r2SCAN gives RhPd8Pt2 [C2/m, #12] an absolute value of the spin moment μS at the Rh site (SOC included) of 1.36 μB, an absolute value of the spin moment μS at the Pd site (SOC included) of 0.38 μB, an absolute value of the spin moment μS at the Pt site (SOC included) of 0.39 μB and a net spin moment with SOC of 5.00 μB per formula unit.
r2SCAN gives PuMgRuRh [F-43m] an absolute value of the spin moment μS at the Pu site (SOC included) of 4.08 μB, an absolute value of the spin moment μS at the Ru site (SOC included) of 0.43 μB, an absolute value of the spin moment μS at the Rh site (SOC included) of 0.21 μB and a net spin moment with SOC of 3.94 μB per formula unit.
r2SCAN gives VNi2Pt2 [C2/m, #12] an absolute value of the spin moment μS at the V site (SOC included) of 0.25 μB, an absolute value of the spin moment μS at the Ni site (SOC included) of 0.45 μB and a net spin moment with SOC of 0.71 μB per formula unit.
r2SCAN gives CdIr2F12 [C2/c] an absolute value of the spin moment μS at the Ir site (SOC included) of 0.75 μB.